## SrCuO6I (P312, #149)
r2SCAN+D4 results
magnetic moment per atom: 0.22 μB/atom

## VSeTe (C2/m, #12)
DFT-HSE06 results
magnetic moment per atom: 0.42 μB/atom

## L12 PtNi3, +1% (001) biaxial strain
DFT-PBEsol results
magnetic moment per atom: 0.61 μB/atom
experimental value: unstrained PtNi3 (Cu3Au type (L1_2), ordered, Pm-3m): saturation moment per atom 0.38 μB (annealed, ordered; extrapolated to 0 K)

## Mn2VO4 (C2/m)
DFT-PBEsol results
remark: not the ground state
magnetic moment per atom: 1.57 μB/atom

## Ba3NiO4 (R-3c, #167), ε = +2.4% along [11-20], all other strain components zero
HSEsol results
magnetic moment per atom: 0.25 μB/atom

## MnPt5 (Cmmm, #65), +1% (010) biaxial strain
DFT-r2SCAN results
magnetic moment per atom: 0.87 μB/atom

## rhombohedral BiFeO3 (R3c), +2% biaxial strain in the (10-10) plane
DFT-r2SCAN results
magnetic moment per atom: 0.00 μB/atom
experimental value: BiFeO3 (perovskite): saturation moment per atom 0.01 μB (in a saturating field, 5 K, weak ferromagnetism of canted antiferromagnet, epitaxial film, SQUID magnetometry)

## MgCr2O5 (Cmcm)
r2SCAN+rVV10 results
magnetic moment per atom: 0.50 μB/atom

## Co2In3 (P-3m1)
DFT-PBEsol results
magnetic moment per atom: 0.13 μB/atom

## Zn3Y2Mn (P4/mmm, #123)
DFT-PBEsol results
magnetic moment per atom: 0.49 μB/atom

## Rh2Au3 (I4/mmm)
DFT-r2SCAN results
remark: doubtful: two programs disagree under PBEsol
magnetic moment per atom: 0.39 μB/atom

## CrGeS2 (R-3m)
DFT-r2SCAN results
remark: not the ground state
magnetic moment per atom: 0.72 μB/atom

## Ba3Ti2S6 (I4/mmm, #139), +1% (001) biaxial strain
DFT-HSE06 results
magnetic moment per atom: 0.18 μB/atom

## ZrTaFe2 (P4/mmm, #123)
rSCAN results
magnetic moment per atom: 0.32 μB/atom

## ScTiCo2 (I4/mmm, #139)
DFT-r2SCAN results
remark: doubtful
magnetic moment per atom: 0.26 μB/atom

## Ba2CrO4 (I4/mmm, #139)
LDA+U results
magnetic moment per atom: 0.29 μB/atom

## Y3Co2Ga (P4/mmm, #123), -0.75% (001) biaxial strain
DFT-r2SCAN results
remark: doubtful
magnetic moment per atom: 0.23 μB/atom

## Co2MnNiB2 (Fmm2, #42), [001], [100] shear strain component = +1.5%
DFT-PBEsol results
magnetic moment per atom: 0.77 μB/atom

## cobalt(IV) oxide (R-3m, #166)
HISS results
magnetic moment per atom: 0.33 μB/atom

## Mo6RuCo (Pm-3, #200)
DFT-r2SCAN results
magnetic moment per atom: 0.38 μB/atom

## TiPtCoAl (F-43m, #216)
DFT-HSE06 results
remark: not the ground state
magnetic moment per atom: 0.50 μB/atom

## TiCrSe2 (P-31m)
DFT (LDA) results
magnetic moment per atom: 0.39 μB/atom

## CoNi3 (R-3m, #166), +0.8% (0001) biaxial strain
DFT (LDA) results
magnetic moment per atom: 0.85 μB/atom
experimental value: unstrained Co0.25Ni0.75 (alloy, fcc, Fm-3m): saturation moment per atom 0.876 μB (298 K)

## CoFBr (P21/m)
rVV10 results
magnetic moment per atom: 1.00 μB/atom

## Ni2GeO4 (Fd-3m)
DFT-r2SCAN results
magnetic moment per atom: 0.57 μB/atom

## TiNiGe (F-43m, #216), fixed TiNiSn cell
DFT-PBEsol results
magnetic moment per atom: 0.00 μB/atom

## NaMoGa2F6 (Fm-3m, #225)
MVS results
magnetic moment per atom: 0.30 μB/atom

## TaFeCoSi (F-43m, #216)
DFT-HSE06 results
magnetic moment per atom: 0.50 μB/atom

## MnCo2CuN (P4/mmm, #123)
PBEsol+SOC results
magnetic moment per atom: 0.98 μB/atom

## MoMn2Pt (P4/mmm, #123), fixed CrMn2Pt cell
optB88-vdW results
remark: doubtful
magnetic moment per atom: 0.43 μB/atom

## Fe3Ag3O4 (R-3m, #166)
DFT-r2SCAN results
remark: not the ground state
magnetic moment per atom: 1.10 μB/atom

## Cs2MoOF5 (I4mm, #107)
WC results
magnetic moment per atom: 0.11 μB/atom